BiMnS2Cl (Pnma), neutral sulfur antisite on the bismuth site, periodic cell with 40 atoms
functional: r²SCAN
remark: not the ground state
cell spin magnetic moment: 37 μ_B
largest atomic spin magnetic moment: 4.517 μ_B

BeSe (P4/nmm), antimony atom occupying a selenium lattice site, 1 out of 16
functional: rVV10
remark: doubtful: the moment doesn't fit the electron count, so bands are partly filled on this k-mesh
calculated largest spacing between adjacent energy levels near the Fermi level: 1.946 eV
calculated electronic gap between occupied and empty levels: 0.000 eV
measured: undoped BeSe (F-43m): band gap = 4.2 eV

WPt5 (R32), (10-10) surface, 5.5 Å film
functional: LDA
remark: doubtful: it includes the strain energy of another functional's geometry
E_surf: 2.9 J m-2

Re3HfS4Te4 (R3m), neutral missing sulfur atom (next to 1 Hf and 2 Re), 24-atom supercell, elemental reference states
functional: r²SCAN
defect formation energy: 3.7 eV

Ca8Sr4Ba (C2/m)
functional: MACE-MPA-0 (machine-learned potential)
lowest optical-branch frequency at the BZ center (negative for an imaginary mode): 27.56 cm-1

Zn3S2Te (P3m1), (11-20) surface, 5.9 Å film
functional: PBEsol
electron affinity χ: 3.7 eV

Sn4Cu2Sr3 (C2/m)
functional: r²SCAN
calculated energy gap: 0.0 eV

Nb12MoAl3 (Pmmm), neutral Nb vacancy (site 5 of 5), 32-atom cell, from the pure elements
functional: HSE06
remark: doubtful: it includes the strain energy of another functional's geometry
defect formation energy: 3.1 eV

Sc2Cu3Al (P63/mmc), neutral Al-on-Sc antisite, 36-atom cell
functional: r²SCAN
average outward displacement of the defect's nearest neighbors: -0.021 angstrom
maximum displacement of a host atom from its unrelaxed position: 0.086 angstrom

Zn2Au4LaMg (R-3m), lithium atom occupying a magnesium lattice site, 1 out of 4
functional: HSE06
density of states N(E) averaged over approximately EF ± 0.4 eV: 0.373 states/eV per atom

CuPd (R-3m), (10-10) face, film thickness 9.3 Å
functional: MEAM (force field)
E_surf: 1.5 J m-2

Zn3NiZr (P21/m)
functional: r²SCAN
shortest nearest-neighbor distance: 2.418 angstrom

NiCo3Cr12Nb4Ta4 (C2/m)
functional: PBEsol
formation enthalpy: -0.1 eV atom⁻¹

L21 Fe2MnSi
functional: PBEsol
density of states N(E) averaged over approximately EF ± 0.4 eV: 0.817 states/eV per atom
spin polarisation near the Fermi level: 84.46 %
largest atomic spin magnetic moment: 2.412 μ_B

Sc2Se3 (Fddd), (001) face, film thickness 22.8 Å
functional: HSE06
average nearest-neighbour interatomic distance: 2.653 angstrom
separation of the film's two opposite outermost atomic planes: 21.19 angstrom
shortest nearest-neighbor distance: 2.559 angstrom

Al3Zn3AsP2S3 (Cm)
functional: PBEsol
total (electronic + ionic) dielectric constant: 10

Cs3PS3 (R3m), neutral missing cesium atom, 28-atom supercell, elemental reference states
functional: PBEsol
remark: doubtful: the cell isn't fully relaxed
defect formation energy: 2.4 eV

CuGaInO4 (Cm)
functional: HSE12
magnetic moment: 0.1 μ_B/atom

Cu2AgCa2 (C2/c)
functional: PBEsol
remark: without LO-TO splitting
highest Γ-point phonon frequency: 205 cm-1

ordered LiIn0.5Ga0.5S2 (I-4)
functional: PBEsol
unit cell dimension a: 5.609 angstrom
cell parameter along the c axis: 10.70 angstrom
D_calc: 3.224 g/cc
average nearest-neighbour interatomic distance: 2.337 angstrom
average bond length from Li to its 4 closest atoms: 2.415 angstrom

Ti4Ir3 (P63/m), neutral C interstitial, 28-atom cell, Ti-rich
functional: PBEsol
defect formation energy: -1.2 eV

SnAg5Se6 (C2/m), neutral selenium antisite on the silver site (site 3 of 3), 36-atom supercell, elemental reference states
functional: BLYP
remark: doubtful: it includes the strain energy of another functional's geometry
defect formation energy: 0.8 eV

SrO4Cl2, neutral O vacancy in a sheet, 28-atom cell
functional: SCAN
remark: doubtful
VBM depth below vacuum: 5.3 eV

CrLaS3 (Pnma), antimony atom occupying a sulfur lattice site (next to 2 Cr), 1 out of 24
functional: HISS
calculated largest spacing between adjacent energy levels near the Fermi level: 0.401 eV
calculated electronic gap between occupied and empty levels: 0.401 eV
cell spin magnetic moment: 25 μ_B
largest atomic spin magnetic moment: 3.177 μ_B